When monoclinic CoNi3Si2 (space group P21/m) (+3.6% equibiaxial strain in (001)) is calculated with r2SCAN, the density of states N(E) averaged over approximately EF ± 0.4 eV is 0.528 states/eV per atom.
We ran r2SCAN+D3(BJ) on monoclinic TaSn3Se8 (space group P2/m) (+1% equibiaxial strain in (010)) and found that its density of states N(E) averaged over approximately EF ± 0.4 eV is 0.174 states/eV per atom, its strain energy per atom is 1.161 meV per atom and its mean in-plane normal stress in the tension-positive convention is 0.759 GPa.
We ran PBE on hexagonal Ti6AlSiC4 (space group P-6m2) (external pressure of 2 GPa) and found that its density of states N(E) averaged over approximately EF ± 0.4 eV is 0.313 states/eV per atom.
We ran PBE+D3(BJ) on monoclinic WMoS4 (space group Pm) and found that its density of states N(E) averaged over approximately EF ± 0.4 eV is 0.310 states/eV per atom.
We ran PBEsol on trigonal NbSn3S7Se (space group P3m1) (remark: doubtful) and found that its density of states N(E) averaged over approximately EF ± 0.4 eV is 0.351 states/eV per atom.
When monoclinic Fe3Pt3PdNi5 (space group Pm) (+0.5% uniaxial strain parallel to [100]) is calculated with r2SCAN, the density of states N(E) averaged over approximately EF ± 0.4 eV is 0.645 states/eV per atom, the spin polarization near EF is -54.06 % and the highest spin magnetic moment among all atomic sites is 3.380 μ_B.
We ran PBE+D3(BJ) on monoclinic TiSnS4 (space group Cm) (-3% equibiaxial strain in (100)) and found that its density of states N(E) averaged over approximately EF ± 0.4 eV is 0.181 states/eV per atom, its strain energy per atom is 17.43 meV per atom and its mean in-plane normal stress in the tension-positive convention is -4.592 GPa.
We ran PBEsol on MgTi4O8 (space group R-3m) (-0.8% biaxial strain in the (0001) plane) and found that its density of states N(E) averaged over approximately EF ± 0.4 eV is 0.336 states/eV per atom, its strain energy per atom is 1.694 meV per atom and its mean in-plane normal stress in the tension-positive convention is -2.743 GPa.